Crystal & Symmetry & Case & Functional & Remark & Result \\
\hline
boron nitride (BN) & F-43m & V_{N}-V_{B}, charge -1, spin 1/2, about Cs symmetry, nucleus: B with 4 N at 1.48 to 1.60 Å, 3.04 Å from the atom with the most spin, mean of 2 alike & DD-PBE0 on HSE06 geometries & - & isotropic ¹¹B hyperfine coupling constant -3.54 MHz; b(¹¹B) (A∥ = a + 2b) 0.66 MHz; CQ(¹¹B) -1.17 MHz; site spin magnetisation (Voronoi-cell integration) -0.002 electrons \\
diamond cubic elemental silicon & - & B_{Si}-Au_{Si}, charge 0, spin 1, about C1 symmetry, nucleus: B with 3 Si at 2.05 to 2.06 Å and 1 Au at 2.27 Å, part of the defect and with the most spin & DD-PBE0 on HSE06 geometries & the ground state is unsure & isotropic ¹¹B hyperfine coupling constant 9.15 MHz; b(¹¹B) (A∥ = a + 2b) 7.94 MHz; CQ(¹¹B) 0.89 MHz; site spin magnetisation (Voronoi-cell integration) 0.294 electrons \\
4H-carborundum & - & B_{Si}-B_{Si}, 4H polytype, charge -1, spin 1/2, on the hexagonal site of Si and the hexagonal site of Si, about C1 symmetry, nucleus: B with 4 C at 1.67 to 1.79 Å, part of the defect, 1.67 Å from the atom with the most spin & hybrid DFT (HSE06) & in a test radical the isotropic part was over 25% off the all-electron value & isotropic ¹¹B hyperfine coupling constant -20.1 MHz; b(¹¹B) (A∥ = a + 2b) 1.60 MHz \\